Task: estimate the PBEsol result for a (1 0 0)-oriented surface of YNi$_2$B$_2$C (yttrium nickel borocarbide) (space group I4/mmm, tetragonal) (slab thickness = 5.3 Å).
Answer: density of states within about 0.2 eV of the Fermi level 0.506 states/eV per atom